vanadium(IV) sulfide (VS2) [#160] by HISS → magnetic moment 0.3 μB/atom
Li5PTe [P4/mmm] by r2SCAN → ΔHf -0.9 eV/atom
PdTl2Br6 [#225] by r2SCAN (remark: doubtful) → mean high-frequency relative permittivity 5.844, n_avg (long-wavelength limit, mean over directions) 2.417
CdAg2TiS4 [#82] by LDA (remark: doubtful: it includes the strain energy of another functional's geometry) → ΔHf -0.7 eV/atom
Ti5Fe [#123] by TM → calculated Eg 0.0 eV
SnGe3S4 [#6], (001) biaxial strain, ε = -2.4% by r2SCAN+rVV10 → lowest Γ-point phonon frequency excluding acoustic modes (imaginary reported as negative) 41.96 cm-1
MgMnNi4Au2N2 [I4/mmm] by PET-OMat-S (machine-learned potential) (remark: not the ground state) → ΔHf -0.2 eV/atom
SrGe3Si [#107] by PET-MAD-S 1.6 (machine-learned potential) → arithmetic mean of the Voigt and Reuss shear moduli 9.96 GPa, E_Hill 28.25 GPa, elastic stiffness coefficient c11 78.04 GPa, elastic stiffness coefficient c12 58.89 GPa, elastic stiffness coefficient c13 38.15 GPa, elastic stiffness coefficient c33 93.54 GPa